Calculated properties

Ti4Pd4Zn (001) surface in I4/mmm, no. 139, film thickness 5.7 Å by DFT (r2SCAN) → theoretical energy gap 0.00 eV
NbWMo2 (100) surface in Immm, no. 71, film thickness 11.1 Å by PET-OMAD-S (machine-learned potential) → surface energy 3.58 J m⁻²
Ru7B3 in P63mc, O substituting for B, 1 in 12 by DFT (r2SCAN) → density of states within about 0.4 eV of the Fermi energy 0.813 states/eV per atom
Sc3Pd2Cu in P-3m1 by DFT-PBEsol (remark: without LO-TO splitting) → highest Γ-point phonon frequency 243 cm⁻¹
triclinic CaGe2O5, H at the O position (site 1 of 5), 1/20 substitution by DFT-PBEsol (remark: doubtful: the moment doesn't fit the electron count, so bands are partly filled on this k-mesh) → net magnetic moment of the simulation cell (spin only) 0.712 μB, maximum local spin moment 0.078 μB
RbKAg2Te2 in P-3m1, (11-20) surface, 9.5 Å film by WC → electron affinity 2.54 eV
Fr2Ni3Te4 (110) surface in Fmmm, no. 69, film thickness 8.6 Å by HISS (remark: doubtful: the run may have ended in a false, metastable or unconverged electronic or spin state) → workfunction 3.27 eV
Ca2Pd7GaP3 in I-4m2, neutral Pd vacancy (site 3 of 4), 26-atom cell, from the pure elements by hybrid DFT (HSE06) (remark: doubtful: it includes the strain energy of another functional's geometry) → energy of formation 1.63 eV